Compound, Space group, Method, Result
Ti4Ir2Zn3, #12, DFT-r2SCAN, Ti 3d electron count per atom (filled states) 3.0; band center ε_3d − EF of occupied Ti states -2.10 eV; Ir 5d electron count per atom (filled states) 8.0; band center ε_5d − EF of occupied Ir states -3.56 eV; Zn 3d electron count per atom (filled states) 9.9; band center ε_3d − EF of occupied Zn states -7.54 eV
TlInBr3, P21/c, r²SCAN+rVV10, mean Bader charge on thallium atoms 0.71 e; mean Bader charge on indium atoms 1.00 e; mean Bader charge on bromine atoms -0.57 e
AgAu4Zn2, #139, DFT-r2SCAN, volume-normalized absorption cross section of a small nanosphere in water (400–700 nm) 22 μm²/μm³; volume-normalized absorption cross section of a small nanosphere in water (700–1350 nm) 2.3 μm²/μm³
Tl2PbZrS4, C2/c, r²SCAN+rVV10, hole effective mass mh* at 5° from the (100) normal 0.25 m_e; effective mass of holes in the b direction 0.50 m_e; mh at 5° to [001] 0.62 m_e